## BiSbCl8 [P-1, triclinic]
rev-vdW-DF2 results
calculated VBM–CBM gap: 1.67 eV

## Fe6GaGe [P4/mmm, tetragonal]
r²SCAN results
modulus of elasticity in shear: 40 GPa
E-modulus: 111 GPa

## AgPdF3 [R-3c, rhombohedral]
HSE06 results
calculated E_g (direct): 3.48 eV

## Cu2RhTiO6 [P21]
r²SCAN results
net spin moment: 0.02 μB/atom